Gd3Y13O24 in P1, interstitial Te by r2SCAN meta-GGA (remark: with the framework broken) -> Te binding energy (one added atom) -5.32 eV